Computed values

Compound, System, Method, Average length of the stretching bonds [Å]
(101)-oriented alpha-cristobalite SiO₂ with 4.9 Q3 Si-OH surface sites per nm², "band of the Si-O stretch of O bonded to Al and Si (mixed with the Al-O stretch of O bonded to Al and Si; one mode per cell) at the reacting site before the step Al-O-H* + Hf(NMe2)4 → Al-O-Hf(NMe2)3* + HNMe2 (earlier: AlMe3 monomer binds at O-H and loses Me as CH4, then H2O replaces the grafted group's Me with OH, releasing CH4 (twice)), simulation cell of 1.6 nm²", GGA-PBEsol, 1.596